We ran PBE+D3(BJ) on In4Se3S (P3m1) and found that its volume is 28.7 Å³ per atom.
We ran MACE-MPA-0 (machine-learned potential) on IrSn4 (Ccce) (+1.5% biaxial strain in the (001) plane) and found that its energy relative to the unstrained cell is 3.648 meV/atom and its mean in-plane stress, positive in tension is 1.605 GPa.